{"formula": "alpha-Al2O3", "sg": "R-3c, No. 167", "case": "O vacancy next to a C atom occupying an O lattice site, charge +1, spin 1/2, about C1 symmetry, nucleus: Al with 4 O at 1.77 to 2.03 Å and 1 C at 1.87 Å, 1.87 Å from the atom with the most spin", "xc": "DD-PBE0 on HSE06 geometries", "quadrupole coupling eQVzz/h of ²⁷Al [MHz]": -17.0, "net spin on the atom (in its Voronoi cell) [electrons]": 0.005}
{"formula": "AlN", "case": "Cl atom occupying a N lattice site, charge +1, spin 1/2, about Cs symmetry, nucleus: Al with 4 N at 1.90 to 1.93 Å and 1 Al at 2.59 Å, 2.59 Å from the atom with the most spin, mean of 2 alike", "xc": "PBEsol on HSE06 geometries", "quadrupole coupling eQVzz/h of ²⁷Al [MHz]": 2.53, "net spin on the atom (in its Voronoi cell) [electrons]": 0.092}